DFT results

With DFT (PBEsol), we obtain for the yttrium hafnium niobium germanide YHfNb2Ge2 (space group P4mm) a computed energy band gap of 0.00 eV.

Calculations on HfAgZn2 intermetallic (space group F-43m) with HSE12 yield a computed energy band gap of 0.00 eV.

Calculations on Hf3ZrCN3 (space group Immm) with hybrid DFT (HSE06) yield a computed energy band gap of 0.00 eV.

With N12-SX, we obtain for Pd2In intermetallic (space group Fd-3m) a computed energy band gap of 0.00 eV.

With SOGGA, we obtain for the nickel zinc silicide NiZnSi (space group Imma) a computed energy band gap of 0.00 eV.

With hybrid DFT (HSE06), we obtain for BiSeO (space group I4/mmm) a computed energy band gap of 1.04 eV.

With DFT (PBEsol), we obtain for VRu2Si (space group Fm-3m) (at 5 GPa) (remark: not the ground state) a computed energy band gap of 0.00 eV.

With BEEF-vdW, we obtain for WNb2Mo5 (space group I4/mmm) a computed energy band gap of 0.00 eV.

With hybrid DFT (HSE06), we obtain for WRuAg2 (space group I-4m2) a computed energy band gap of 0.00 eV.

With HISS, we obtain for Sc2ZrIn (space group P4/mmm) a computed energy band gap of 0.00 eV.

Calculations on CuGa7 (space group Fm-3m) (on the lattice of AgGa7) with hybrid DFT (HSE06) yield a computed energy band gap of 0.00 eV.

With HISS, we obtain for ScTaAl4 (space group F-43m) a computed energy band gap of 0.00 eV.

Calculations on AgLiHgSiTe4 (space group I-4) with mBJ yield a computed energy band gap of 1.02 eV.

Calculations on Cs2CdS2 (space group Ibam) (-0.8% biaxial strain in the (010) plane) with r2SCAN50 yield a computed energy band gap of 5.78 eV.

Calculations on boron monoselenide (BSe) (space group Fmm2) with hybrid DFT (HSE06) yield a computed energy band gap of 2.75 eV.

With hybrid DFT (HSE06), we obtain for NaKSeS (space group P3m1) a computed energy band gap of 1.63 eV.

Calculations on lanthanum indate (LaInO3) (space group P6_3/mmc) (biaxial ε∥ = -2.4%, (0001) plane) with M06 yield a computed energy band gap of 3.99 eV.

With AK13, we obtain for Mg2GaPN4 (space group Pmn2_1) (biaxial ε∥ = -1.6%, (001) plane) a computed energy band gap of 3.86 eV.

Calculations on Ti2Sn2Te3SSe4 (space group P1) with hybrid DFT (HSE06) yield a computed energy band gap of 0.93 eV.

Calculations on Ti2NbZn3 (space group P4/mmm) with PBEsol+DMFT yield a computed energy band gap of 0.00 eV.

With DFT (PBEsol), we obtain for TiVCr4 intermetallic (space group F-43m) a computed energy band gap of 0.00 eV.

With DFT (r2SCAN), we obtain for InAlAsSb (space group R3m) (remark: doubtful: the gap is so narrow that the bands may be crossed or inverted) a computed energy band gap of 0.12 eV.

With hybrid DFT (HSE06), we obtain for Be2Zn2Te3Se (space group Pm) a computed energy band gap of 2.41 eV.

Calculations on the scandium indium aluminum nitride ScInAlN3 (space group P3m1) (-1.5% strain applied along the [1-100] axis) with HSE12 yield a computed energy band gap of 3.20 eV.